First-principles data

formula  space group  case  lab value  method  remark  result
C54 TiGe2  Fddd  +3% uniaxial strain along [100], other dimensions held  unstrained TiGe2 (Fddd): band gap 0 eV (metallic, no gap)  HISS+SOC  -  calculated band-gap energy 0.00 eV
Ga$_{2}$B$_{5}$N$_{6}$P  R3m, #160  (0001)-plane biaxial strain: +2%, cell clamped out of plane  -  MACE-MPA-0 (machine-learned potential)  -  strain energy per atom 10.78 meV per atom; mean biaxial stress (tension positive) 10.29 GPa
BaSrZr$_{2}$O$_{6}$  Imm2, #44  uniaxial strain ∥ [100]: +2%, transverse dimensions constant  -  DFT (PBEsol)  doubtful  harmonic average of the effective mass of holes over crystal directions 2.447 m0
Ti$_{4}$GaC$_{2}$O  P-6m2, #187  -  -  MACE-MPA-0 (machine-learned potential)  -  formation energy per atom -1.29 eV/atom
Co$_{3}$Cu$_{3}$Al$_{2}$  Amm2, #38  -  -  DFT-LDA  -  magnetic moment 0.28 μB/atom
K$_{4}$Co$_{7}$O$_{16}$  P2$_{1}$, #4  -  -  HSE06 hybrid DFT  doubtful: the cell isn't fully relaxed  magnetic moment 0.41 μB/atom
silver orthovanadate  Imm2, #44  -  -  rMGGAC  -  calculated band-gap energy 0.85 eV
MnLi2SiTe4  I-42m  -  -  DFT (PBEsol)  -  mass per unit volume 4.374 g cm⁻³; mean distance to the closest neighbouring atom 2.592 Å; unit-cell edge length a 6.040 Å; lattice constant c 12.64 Å; avg. NN distance at the Mn site (4 neighbors) 2.697 Å
RhCo$_{2}$Ni  Pmm2, #25  (001)-plane biaxial strain: +1.5%  -  rMS-RPBEl  -  magnetic moment 1.29 μB/atom
double perovskite barium magnesium tungstate  -  -  -  r2SCAN meta-GGA  -  Voigt–Reuss–Hill shear modulus 82.91 GPa; VRH-averaged elastic modulus E 206.9 GPa; C11 219.8 GPa; C12 95.41 GPa; C44 100.5 GPa
Mg$_{2}$PbCl$_{6}$  P-31m, #162  (0001)-plane biaxial strain: +3%, cell clamped out of plane  -  HSE06+BSE  -  E$_{b}$ (lowest direct exciton) 0.838 eV; energy of the lowest optically active exciton 4.338 eV; real part of the complex refractive index at 589 nm with excitonic effects 2.067
ZrMoSiC3  P3m1  on the lattice of TiMoSiC3  -  r2SCAN meta-GGA  -  calculated band-gap energy 0.00 eV
CrTi$_{3}$C$_{2}$N$_{2}$  P3m1, #156  -  -  DFT (PBEsol)  -  incompressibility 279 GPa
orthorhombic zirconium(IV) nitride  -  -  -  MACE-MPA-0 (machine-learned potential)  -  formation energy per atom -1.54 eV/atom
LiSc$_{2}$BiO$_{6}$  R3, #146  (0001)-plane biaxial strain: -1.5%  -  AM05  doubtful  electron effective mass m* 1.35 m0
Mg7Tl  P-6m2  -  -  HSE06 hybrid DFT  -  V/N 22.9 Å³ per atom